Computed values

| formula | system | functional | remark | result |
|---|---|---|---|---|
| amorphous HfO₂ surface with an OH density of 6.7 nm⁻² | reaction O-H* + Hf(MeCp)2Me2 → O-Hf(MeCp)Me2* + MeCpH (Hf(MeCp)2Me2 = dimethylbis(methylcyclopentadienyl)hafnium) at a full inhibitor layer of acetylacetone (enol) (bound by Hacac + OH* → C5H7O2* + H2O; 3.3 per nm²), less one molecule per cell,, simulation cell cross-section 1.19 nm² | optB88-vdW//r2SCAN+rVV10 | not checked against measurements; from a constrained structure, not a true saddle; one patch of a glass that a learned potential made | E_TS relative to the separated reactants 2.97 eV; barrier height measured from the adsorbed state 3.91 eV; TS energy on the inhibited surface relative to that on the uninhibited surface, each at its best site 3.18 eV |
| bare Ru(0001) | reaction C8H18O3P* + H2O → OctPO3H2 + OH* at a full inhibitor layer of octylphosphonic acid (bound by OctPO3H2 → PC8H18O3* + ½ H2; 5.7 per nm²), 1.57 nm² cell | r2SCAN+rVV10 | this method missed its lab check on layers' densities and losses; a higher saddle may lie on the way; other bonds change too | E_TS relative to the separated reactants 2.69 eV |
| pristine TiN(100) | reaction [C6H6N]* + InMe3 → Me* + [C6H6N]InMe2* (InMe3 = trimethylindium) at a full inhibitor layer of aniline (bound by aniline → C6H6N* + ½ H2; 4.5 per nm²), less one molecule per cell,, simulation cell cross-section 1.78 nm² | optB88-vdW//r2SCAN+rVV10 | not checked against measurements | E_TS relative to the separated reactants 0.14 eV; barrier height measured from the adsorbed state 1.19 eV; reaction energy to the adsorbed products, relative to the separated reactants -0.55 eV |
| bare W(110) | reaction Mo(cht)(CO)3 → C10H7MoO3* + H* (by C-H scission; Mo(cht)(CO)3 = tricarbonyl(cycloheptatriene)molybdenum) at a full inhibitor layer of butylphosphonic acid (bound by BuPO3H2 → PC4H10O3* + ½ H2; 5.4 per nm²), 1.48 nm² cell | r2SCAN+rVV10 | not checked against measurements; a surface atom is drawn up, over an unknown barrier; from a constrained structure, not a true saddle; the inhibitors move aside, over an unknown barrier | E_TS relative to the separated reactants 9.18 eV; barrier height measured from the adsorbed state 9.85 eV; TS energy on the inhibited surface relative to that on the uninhibited surface, each at its best site 15.29 eV |
| amorphous SiO₂ surface with an OH density of 4.1 nm⁻² | reaction O-[C3H9Si]* + AlH3(NMe3) → O-AlH2(NMe3)* + [C3H9Si]H (AlH3(NMe3) = trihydrido(trimethylamine)aluminium) at a full inhibitor layer of (dimethylamino)trimethylsilane (bound by SiMe3(NMe2) + H* → SiC3H9* + C2H7N; 2.8 per nm²), less one molecule per cell,, simulation cell cross-section 1.45 nm² | rev-vdW-DF2//r2SCAN+rVV10 | not checked against measurements; from a constrained structure, not a true saddle; one patch of a glass that a learned potential made; the slab has a lower form | E_TS relative to the separated reactants 0.50 eV; barrier height measured from the adsorbed state 1.10 eV |
| clean (111) surface of copper | reaction Ru(chd)(CO)3 → Ru(CO)3* + chd* (Ru(chd)(CO)3 = tricarbonyl(1,3-cyclohexadiene)ruthenium) at a full inhibitor layer of pyridine (bound by pyridine → C5H4N* + ½ H2; 4.7 per nm²), simulation cell cross-section 1.48 nm² | optB88-vdW//r2SCAN+rVV10 | not checked against measurements; a surface atom is drawn up, over an unknown barrier; from a constrained structure, not a true saddle | E_TS relative to the separated reactants 2.74 eV; barrier height measured from the adsorbed state 3.32 eV; TS energy on the inhibited surface relative to that on the uninhibited surface, each at its best site 3.36 eV |
| amorphous Al2O3 with 7.2 OH per nm² | reaction O-[C10H23Si]* + MoO2Cl2 → O-MoOCl2(O[C10H23Si])* at a full inhibitor layer of (dimethylamino)dimethyl(octyl)silane (bound by SiMe2(nOct)(NMe2) + H* → SiC10H23* + C2H7N; 2.7 per nm²), 1.11 nm² cell | optB88-vdW//r2SCAN+rVV10 | not checked against measurements; an unconfirmed saddle; one patch of a glass that a learned potential made; the slab has a lower form | E_TS relative to the separated reactants 0.60 eV; barrier height measured from the adsorbed state 1.42 eV |